{"formula": "clean Mo(110) surface", "case": "reaction IiPr → C9H15N2* + H* (by C-H scission; IiPr = 1,3-diisopropylimidazol-2-ylidene), A = 1.12 nm² per cell", "xc": "rev-vdW-DF2//r²SCAN+rVV10", "remark": "not checked against measurements", "ΔEr for forming the adsorbed products from the non-interacting reactants, with the surface annealed [eV]": -3.87}
{"formula": "RuAl(110) at a terrace Br density of 4.0 per nm²", "case": "etch step *AlBr2 + *Br → AlBr3(g) (the Al is an adatom, and takes Br from the terrace), surface area of 1.00 nm² per cell", "xc": "RPBE//r²SCAN+rVV10", "remark": "not checked against measurements; its electronic state is in doubt; r2SCAN+rVV10's magnetism here may be an artefact", "ΔE_rxn (to separated products) [eV]": 1.04, "reaction energy excluding product desorption [eV]": 0.23, "energy to desorb the gaseous product [eV]": 0.80, "energy of reaction forming the adsorbed product, lowest-energy structure found [eV]": -0.04, "negative of the adsorption energy of the gaseous product in its most stable adsorbed form found [eV]": 1.08}
{"formula": "the reaction Mo(OH)* → MoO* + H* on Si-terminated tetragonal MoSi2(112)", "xc": "rev-vdW-DF2", "remark": "this method puts whole depositions too far uphill", "reaction energy relative to isolated adsorbed species, without coadsorbate interactions [eV]": -0.34}
{"formula": "reaction Ir(acac)3* + H* → Ir(acac)2* + Hacac* on Ir(211)", "case": "Hacac: acetylacetone (enol), acac: acetylacetonate", "xc": "r²SCAN+rVV10//rev-vdW-DF2", "remark": "this method puts whole depositions too far uphill", "reaction energy relative to isolated adsorbed species, without coadsorbate interactions [eV]": -3.06}
{"formula": "clean W(110) surface", "case": "reaction PhNMe2 → C8H10N* + H* (by C-H scission; PhNMe2 = N,N-dimethylaniline), A = 1.13 nm² per cell", "xc": "RPBE//r²SCAN+rVV10", "remark": "not checked against measurements", "reaction energy before product desorption, relative to the separated reactants [eV]": -1.47}
{"formula": "α-cristobalite SiO2(101) with 4.9 single silanols per nm²", "case": "reaction O-H* + SiMe3Cl → O-SiMe2Cl* + CH4 (first ligand exchange), 1.63 nm² cell", "xc": "r²SCAN+rVV10", "remark": "not checked against measurements; other bonds change too", "net reaction energy including product desorption, from separated reactants to separated products [eV]": -1.52, "E(adsorbed products) − E(separated reactants), before desorption [eV]": -1.63, "desorption energy of the volatile product [eV]": 0.11}
{"formula": "surface reaction COH(ads) → OH(ads) + C(ads) on Ru/Si-terminated, CsCl-structured RuSi(110)", "xc": "optB88-vdW//rev-vdW-DF2", "remark": "not checked against measurements", "reaction energy relative to isolated adsorbed species, without coadsorbate interactions [eV]": -0.42}
{"formula": "the reaction CCHCHCHCHC* → 2 CHCHC* on Si-terminated Mo3Si(110)", "xc": "r²SCAN+rVV10//rev-vdW-DF2", "remark": "not checked against measurements", "reaction energy relative to isolated adsorbed species, without coadsorbate interactions [eV]": -0.68}
{"formula": "Cl-covered Co(0001) (1.2 Cl atoms per nm² on the terrace)", "case": "etch step *CoCl2 + *Cl → CoCl3(g) (the Co is an adatom, and takes Cl from the terrace), surface area of 0.84 nm² per cell", "xc": "RPBE//r²SCAN+rVV10", "remark": "not checked against measurements; the open-shell product is less sure", "ΔE_rxn (to separated products) [eV]": 2.71, "energy to desorb the gaseous product [eV]": 2.38}
{"formula": "GaF3(01-12) surface at its five-coordinated site", "case": "ligand transfer F* + AlCl(CH3)2 → Cl* + AlF(CH3)2, which hands Cl to a top Ga atom (originally bonded to 5 F), surface area of 2.01 nm² per cell", "xc": "rev-vdW-DF2//r²SCAN+rVV10", "remark": "not checked against measurements; the ligand ends on another atom", "reaction energy ΔE = E(separated products) − E(separated reactants) [eV]": -0.48}
{"formula": "surface reaction CH2CHC(O)CHC_ads → CHCHC(O)CHC_ads + H_ads on single-crystal Ru(0001)", "xc": "RPBE//rev-vdW-DF2", "remark": "not checked against measurements", "reaction energy relative to isolated adsorbed species, without coadsorbate interactions [eV]": -0.13}
{"formula": "the reaction SiH4* + Cl* → SiH3* + HCl* on Si-terminated C54-TiSi2(111) precovered with 10.3 Cl per nm²", "case": "1.36 nm² cell", "xc": "RPBE//rev-vdW-DF2", "remark": "not checked against measurements; the surface itself rearranges; the layer rearranges into a lower form than its reference; an adsorbed state may be short-lived; the layer has a lower arrangement that the search missed; may include a further rebuilding of the surface", "reaction energy relative to isolated adsorbed species, without coadsorbate interactions [eV]": 0.98}